Within PBEsol, NiPbH6 in R-3m (-1.2% biaxial strain in the (10-10) plane) is found to have a strain energy of 0.806 meV/atom and a mean biaxial stress (tension positive) of -1.126 GPa.
C7H6FN3O4S2 in P1 (biaxially strained by +2.4% in the (001) plane) was studied in PET-OMAD-S+D3(BJ) (machine-learned potential), where its strain energy equals 0.970 meV/atom and its mean biaxial stress (tension positive) equals 0.491 GPa.
InF3 in R-3c (+1.5% biaxial strain in the (0001) plane, other dimensions held) was studied in optB88-vdW, where its strain energy equals 0.328 meV/atom and its mean biaxial stress (tension positive) equals 0.637 GPa.
Sc5CuSe6S2 in R3m (+1% biaxial strain in the (0001) plane) was studied in r2SCAN, where its strain energy equals 1.495 meV/atom and its mean biaxial stress (tension positive) equals 1.056 GPa.
Within CHGNet 0.3.0 (machine-learned potential), Br1 Cl1 H2 O2 Pb1 Sr1 in P3m1 (+1.6% strain along [11-20], no Poisson relaxation) is found to have a strain energy of 0.681 meV/atom and a tension-positive uniaxial stress of 0.673 GPa.
Hg2 Mg3 S4 Se1 in R3m (applied [11-20]–[0001] shear of +4.5%) was studied in PET-OMAD-S (machine-learned potential), where its strain energy equals 1.963 meV/atom and its shear stress equals 0.591 GPa.
Cu5 Pt1 Ta1 Ti1 in Pmm2 (biaxially strained by -2.4% in the (001) plane) was studied in r2SCAN (remark: doubtful), where its strain energy equals 11.57 meV/atom.
Within PET-OMAD-S (machine-learned potential), Cu2O in Pn-3m (+4.5% shear strain between [110] and [001]) is found to have a strain energy of -0.411 meV/atom and a shear stress of -0.082 GPa.
Within SevenNet-0 (machine-learned potential), ordered Cd0.8Hg0.2O in C2/m (+3.6% equibiaxial strain in (001), other strain components zero) is found to have a strain energy of 27.72 meV/atom and a mean biaxial stress (tension positive) of 7.785 GPa.
Within PET-OMat-S+D3(BJ) (machine-learned potential), As4 La8 P1 Sb3 in I4/mmm (+4.5% strain along [001], no Poisson relaxation) is found to have a strain energy of 24.94 meV/atom and a tension-positive uniaxial stress of 5.368 GPa.
Within PET-OMAD-S (machine-learned potential), Al7 In1 N2 P6 in Pmm2 (+1.2% uniaxial deformation along [010]) is found to have a strain energy of 1.119 meV/atom and a tension-positive uniaxial stress of 1.653 GPa.
Within PET-OMat-S (machine-learned potential), triclinic CuWO4 in P-1 (+2.4% biaxial strain in the (001) plane) is found to have a strain energy of 7.819 meV/atom and a mean biaxial stress (tension positive) of 4.229 GPa.
Within r2SCAN+rVV10, Ge1 Sb1 Te3 in P2_1/m (applied [010]–[100] shear of +2.25%) is found to have a strain energy of 0.964 meV/atom and a shear stress of 0.320 GPa.
Within r2SCAN, Cd2 S1 Se3 Sn1 in Cm (+3.6% strain along [001], no Poisson relaxation) is found to have a strain energy of 5.744 meV/atom and a tension-positive uniaxial stress of 1.901 GPa.
Within SevenNet-l3i5 (machine-learned potential), ordered Sr0.75Ca0.25O3 in C2 (applied [010]–[001] shear of +5.4%) (remark: doubtful: it relaxed to a cell whose proportions differ from the given one's by over 8%) is found to have a strain energy of 2.946 meV/atom and a shear stress of 1.202 GPa.
thortveitite-type In2Si2O7 (+1.6% uniaxial deformation along [001]) was studied in r2SCAN, where its strain energy equals 1.370 meV/atom and its tension-positive uniaxial stress equals 2.492 GPa.